DFT results

- trigonal Li₂In (space group P3̄m1, no. 164): DFT-r2SCAN net magnetization 0.00 μB/atom
- rhombohedral NiGaGe (space group R3̄m, no. 166): DFT-PBEsol net magnetization 0.00 μB/atom
- monoclinic MnSi₂O₆ (space group C2/c, no. 15): DFT-r2SCAN net magnetization 0.00 μB/atom
- Cs2Sc9Te12 (space group P-31m): DFT-r2SCAN net magnetization 0.00 μB/atom
- rhombohedral GaAlSb₂ (space group R3m, no. 160): r²SCAN+rVV10 net magnetization 0.00 μB/atom
- monoclinic CaO₂ (space group C2/c, no. 15): r²SCAN+rVV10 net magnetization 0.00 μB/atom
- monoclinic RbBa₃BiZn₂Ge₃O₁₄ (space group P2₁, no. 4): DFT-r2SCAN net magnetization 0.00 μB/atom
- KCa8Cu7F32 (space group Cmmm): r²SCAN+U (remark: the magnetic order is undecided) net magnetization 0.04 μB/atom
- cubic Sr₃Bi₂Si₃S₁₂ (space group Ia3̄d, no. 230): r²SCAN+rVV10 net magnetization 0.00 μB/atom
- monoclinic KMo₂O₅ (space group P2/m, no. 10): DFT-r2SCAN net magnetization 0.00 μB/atom
- cubic Laves phase NbCr₂: DFT-r2SCAN net magnetization 0.00 μB/atom
- hexagonal Ti₆CoSi₂ (space group P6̄2m, no. 189): r²SCAN+rVV10 net magnetization 0.00 μB/atom
- monoclinic Ba₂CaCrO₆ (space group P2₁/m, no. 11): r²SCAN+U net magnetization 0.00 μB/atom
- monoclinic Mg₂Hg₈SeS₉ (space group C2, no. 5): r²SCAN+rVV10 net magnetization 0.00 μB/atom
- Ni2SeS (space group R3m): DFT-r2SCAN net magnetization 0.01 μB/atom
- tetragonal HfTaPb (space group P4/nmm, no. 129): DFT-r2SCAN net magnetization 0.00 μB/atom
- cubic CoTe₂ (space group Pa3̄, no. 205): r²SCAN+rVV10 net magnetization 0.32 μB/atom
- triclinic Cu₂WMoO₈ (space group P1̄, no. 2): DFT-PBEsol net magnetization 0.00 μB/atom
- sulvanite-type Cu₃TaS₄: DFT-r2SCAN net magnetization 0.00 μB/atom
- SnGe5Si2 (space group I-4): DFT-HSE06 net magnetization 0.00 μB/atom
- HgOS (space group P63): HSEsol net magnetization 0.00 μB/atom
- Ta8W8PtC8N7 (space group P-6m2): DFT-r2SCAN net magnetization 0.00 μB/atom
- triclinic TlLu₇Ge₄O₂₀ (space group P1̄, no. 2): DFT-r2SCAN net magnetization 0.00 μB/atom
- monoclinic La₂B₈O₁₅ (space group P2/c, no. 13): DFT-r2SCAN net magnetization 0.00 μB/atom
- hexagonal Ti₃Mo₂GeC₄ (space group P6₃/mmc, no. 194): DFT-r2SCAN net magnetization 0.00 μB/atom
- monoclinic Cs₂GeSb₂ (space group C2/c, no. 15): r²SCAN+rVV10 net magnetization 0.00 μB/atom
- trigonal Hf₃Ge₂B₄ (space group P3̄m1, no. 164): DFT-r2SCAN net magnetization 0.00 μB/atom
- tetragonal TlInTeSe₄ (space group I4̄, no. 82): r²SCAN+rVV10 net magnetization 0.00 μB/atom
- triclinic CaMn₃GaAl₇Te₁₆ (space group P1, no. 1): DFT-r2SCAN net magnetization 0.00 μB/atom
- SnP2O7 (space group P-1): r²SCAN+rVV10 net magnetization 0.00 μB/atom
- TiMo6S14Cl12 (space group R-3m): r²SCAN+D4 net magnetization 0.00 μB/atom
- trigonal InAsO₄ (space group P3₁21, no. 152): DFT-HSE06 net magnetization 0.00 μB/atom